Crystal, Symmetry, Theory, Result
Tl2MgHfS4, "C2/c, monoclinic", r2SCAN+rVV10, formation enthalpy -1.29 eV atom⁻¹
CaNiSb, "Pnma, orthorhombic", PBE, density 5.82 g/cm³; energy relative to competing phases -36 meV atom⁻¹; cohesive energy (E_coh) 3.79 eV atom⁻¹; density of states at the Fermi level 0.58 per eV per atom